First-principles data

When the ligand transfer F* + SnCl4 → Cl* + SnFCl3, which hands Cl to a top Si atom (originally bonded to 3 O and 1 F) on crystalline SiO2 in the α-cristobalite form, (101) face, with 4.9 F atoms/nm² (1.63 nm² surface cell) is calculated with RPBE//r²SCAN+rVV10 (remark: not checked against measurements), the E_ads before reaction (negative = bound) is 0.24 eV, the E_rxn, isolated reactants to isolated products is 0.82 eV, the ΔE_rxn (separated reactants → adsorbed products, before desorption) is 1.11 eV and the E_des(product) is -0.28 eV.